DFT results

Calculations on famatinite-type Ga3InP4 with DD-RSH-CAM with spin-orbit coupling yield a calculated difference between the lowest direct and fundamental band gaps (E_dir − E_g) in DD-RSH-CAM of 0.00 eV.